First-principles data

RhAl3S6 [R-3] / DFT-HSE06 / volume per atom: 17.4 Å³ per atom
MgLa2SiO6 [I4/m] / DFT-HSE06 / volume per atom: 11.0 Å³ per atom
LaYPtZn [Amm2] / DFT-PBEsol / K_0: 75 GPa
Ti6IrBi [Pm-3], +1.5% biaxial strain in the (001) plane / DFT-HSE06 / frequency of the lowest Γ-point optical mode (negative values denote imaginary frequencies): 90.14 cm^-1